formula & symmetry & functional & result \\
\hline
Rb3OsCl8 & P6_3mc, No. 186 & r2SCAN+rVV10 & mean Bader basin volume (Rb) 28.0 Å³; mean Bader basin volume (Os) 13.0 Å³; mean Bader basin volume (Cl) 30.9 Å³ \\
SrY2GeN4 & Cmcm & DFT-r2SCAN & mean Bader basin volume (Sr) 17.4 Å³; mean Bader basin volume (Y) 12.9 Å³; mean Bader basin volume (Ge) 9.5 Å³; mean Bader basin volume (N) 16.5 Å³ \\
Pd15Ga4Bi & P4/mmm, No. 123 & DFT-r2SCAN & mean Bader basin volume (Pd) 15.8 Å³; mean Bader basin volume (Ga) 12.0 Å³; mean Bader basin volume (Bi) 18.1 Å³ \\
GaZrF5 & P2_1/c, No. 14 & DFT-r2SCAN & mean Bader basin volume (Ga) 22.6 Å³; mean Bader basin volume (Zr) 9.3 Å³; mean Bader basin volume (F) 13.6 Å³ \\
Ca4Rh3H12 & Im-3m, No. 229 & DFT-r2SCAN & mean Bader basin volume (Ca) 12.9 Å³; mean Bader basin volume (Rh) 18.3 Å³; mean Bader basin volume (H) 7.1 Å³ \\
ScTiCu4Al2 & I4_1/amd, No. 141 & DFT-r2SCAN & mean Bader basin volume (Sc) 10.3 Å³; mean Bader basin volume (Ti) 10.1 Å³; mean Bader basin volume (Cu) 17.6 Å³; mean Bader basin volume (Al) 10.4 Å³ \\
KLa2RuO6 & P2_1/c, No. 14 & DFT-r2SCAN & mean Bader basin volume (K) 16.5 Å³; mean Bader basin volume (La) 19.1 Å³; mean Bader basin volume (Ru) 9.8 Å³; mean Bader basin volume (O) 14.0 Å³ \\
CaRh2Zn2B & P4/mmm, No. 123 & DFT-r2SCAN & mean Bader basin volume (Ca) 13.8 Å³; mean Bader basin volume (Rh) 18.6 Å³; mean Bader basin volume (Zn) 17.2 Å³; mean Bader basin volume (B) 9.2 Å³ \\